Simulation summary

amorphous SiO2 with a surface OH density of 4.1 nm⁻², band of the rock of CH3 bonded to N (mixed with the antisymmetric deformation of CH3 bonded to N; the highest in wavenumber of 3 such; 2 modes per cell) at the reacting site before the step O-H* + O-Hf(C5H5)(NMe2)2* → (O)2Hf(C5H5)(NMe2)* + HNMe2 (earlier: HfCp(NMe2)3 binds at O-H and loses NMe2 as HNMe2), 1.5 nm² cell by PBEsol (remark: not checked against measurements; one small patch, and a learned potential made the glass) → infrared band strength per cell for out-of-plane polarisation 1.8 km/mol
Si(110) surface with all other sites capped by H, band of the Si-H stretch of SiH2 bonded to two Si (2 modes per cell) at the reacting site before the step Si2H5* → SiH* + SiH4(g) (at two bonded surface atoms (Si-Si2H5 and Si-H)), 1.3 nm² cell by PBEsol (remark: not checked against measurements) → infrared band strength per cell for out-of-plane polarisation 5.5 km/mol
(0001) surface of β-Si3N4 bearing 6.0 NH2 and 6.0 NH per square nanometer, band of the N-H stretch of weakly hydrogen-bonded NH bonded to Hf and Si (one mode per cell) at the reacting site after the step N-H* + Hf(NEtMe)4 → N-Hf(NEtMe)3* + HNEtMe, 1.5 nm² cell by r2SCAN+rVV10 (remark: not checked against measurements; the product may have lower forms) → infrared band strength per cell for out-of-plane polarisation 4.0 km/mol